Simulation summary

## lone Cu adatom on an Si-doped Cu(100) surface (1/4 of top-layer sites substituted)
r²SCAN+rVV10 results
remark: this method missed its lab check on metal adatoms; the added element's arrangement is assumed
E_ads (vs. isolated atom, negative = bound): -3.381 eV

## WO₃ (tungstia) in P2₁/c, boron at the oxygen position (B_O), 4e Wyckoff site, 2 W neighbours, mean distance 1.91 Å
r²SCAN with HSE06 band edges results
remark: a lower state may be missing; a further charge may be stable
highest stable charge state: 5 e
lowest charge state that is stable: 4 e

## bare Ru(0001) slab, Sn atom (bonded to 3 Ru of the surface) of reacted SnCl4 (split into Sn (on Ru) and 4 × Cl (on Ru)), coverage = 0.99/nm2
r²SCAN ΔSCF on r²SCAN+rVV10 geometries results
remark: not checked against measurements; other products may be lower
ΔEB(Sn 3d5/2) relative to Sn bound to 4 Cl in SnCl₄(g), with the adsorbate-free work function φ added to the Fermi-referenced EB: -5.45 eV
initial-state Sn 3d5/2 binding energy shift (vs. Sn bound to 4 Cl in gaseous SnCl₄, work function of the adsorbate-free surface added): -2.09 eV
core-hole relaxation component of the tin 3d5/2 binding energy shift relative to Sn bonded to 4 Cl in an isolated SnCl₄ molecule, vacuum-aligned by adding the work function of the adsorbate-free slab: -3.36 eV

## an O vacancy in a stack of amorphous HfO2 and amorphous SiO2 between TiN(001) electrodes with 1.7 more O per nm², 2.0 Å from the electrode's outer plane at interface 2 (with the amorphous SiO2), at a site bonded to 1 Si + 1 Ti, 8.6×10¹³ per cm²
LAK results
remark: one site in one model; not checked against measurements
defect formation energy at the electrode Fermi level, referenced to O₂ molecules: 5.65 eV
ΔE_scav for O from this site to an interstitial position in the bulk-like part of the electrode (< 0 favourable): 7.38 eV
O scavenging energy, site to pre-existing electrode N vacancy (negative if favorable): 1.17 eV
energy to move O from this site to the nearer interface (negative if favorable): 2.89 eV

## 3C-SiC (F-43m) with Sb on 6.25% of the C sites (3.0×10²¹ cm⁻³), periodic array of neutral dopants, at the undoped r2SCAN lattice, no spin-orbit coupling
r2SCAN meta-GGA results
remark: not checked against measurements
free electrons per dopant: 1

## the reaction SiHOC(CH3)(CHC(CH3)(O))* → SiOC(CH3)(CHC(CH3)(O))* + H* on Ni/Si-terminated NiSi(111)
optB88-vdW//rev-vdW-DF2 results
remark: not checked against measurements; the surface itself rearranges
energy change of the surface reaction, each species adsorbed on its own: -0.29 eV

## gaseous Pd(allyl)(NH2), name: (allyl)(amido)palladium
binary-encounter-Bethe (BEB) theory on Hartree-Fock orbitals with an ωB97M-V threshold results
remark: not checked against measurements; Hartree-Fock's electronic state may differ from DFT's
electron-impact TICS at 50 eV: 14.2 Å²
electron-impact TICS at 70 eV: 15.2 Å²
electron-impact TICS at 100 eV: 15.0 Å²
electron-impact TICS at 200 eV: 12.3 Å²
electron-impact TICS at 500 eV: 7.40 Å²
electron-impact TICS at 1000 eV: 4.53 Å²

## the gas-phase ligand exchange SiF4 + Al(CH3)2Cl → SiClF3 + Al(CH3)2F
transition-state theory with Eckart tunneling on ωB97M-V//ωB97X-D3(BJ) results
remark: not checked against measurements
base-10 logarithm of the high-pressure-limit probability of reaction per collision at 100 °C: -8.2
base-10 logarithm of the high-pressure-limit probability of reaction per collision at 200 °C: -7.6
base-10 logarithm of the high-pressure-limit probability of reaction per collision at 300 °C: -7.2
base-10 logarithm of the high-pressure-limit probability of reaction per collision at 400 °C: -6.9

## near-interface In_Al in an a-Al₂O₃/a-InGaZn₄O₇ stack, 0.9 Å into the amorphous Al2O3 from interface 1, at a site bonded to 4 O, Fermi level at the VBM of amorphous InGaZn4O7, against tetragonal In and fcc Al
HSE06 hybrid DFT results
remark: one site in one model; a hybrid's energy for a metal is a doubtful reference; not checked against measurements
defect formation energy in charge state 0: 4.38 eV

## potassium–iodine neutral-atom pair in isolation, sign convention: + for a positive I end, state: lowest found
scalar-relativistic r²SCAN results
dipole moment with the atoms 1.2 Å apart: -0.38 D
dipole moment with the atoms 1.3 Å apart: -0.67 D
dipole moment with the atoms 1.4 Å apart: -0.13 D
dipole moment with the atoms 1.5 Å apart: -0.59 D
dipole moment with the atoms 1.6 Å apart: -1.55 D
dipole moment with the atoms 1.8 Å apart: -4.35 D

## Si0.5Ge0.5(100), with OH on each dimer's Si and H on its Ge, on alternate sides of the row, reaction O-H* + HfCl4 → O-HfCl3* + HCl (first ligand exchange), surface supercell of 1.22 nm²
HSE06-D3(BJ)//r²SCAN+rVV10 results
remark: r2SCAN+rVV10 missed its lab check on barriers; one random arrangement of the alloy
activation energy from the adsorbed state: 0.76 eV
relative energy of the transition state (zero = separated reactants): -0.58 eV
reverse activation energy from the adsorbed products: 0.42 eV
ΔE‡_overall, largest rise from any state to a subsequent one, desorption step included: 0.78 eV

## gaseous WCl3(NH2), name: amidotrichlorotungsten
r²SCAN-D4//ωB97X-D3(BJ) results
remark: not checked against measurements
IP_vert: 7.55 eV
adiabatic ionisation potential (AIP): 7.17 eV
EA (vertical): 0.97 eV
AEA: 1.78 eV
vertical electron detachment energy of the anion: 2.52 eV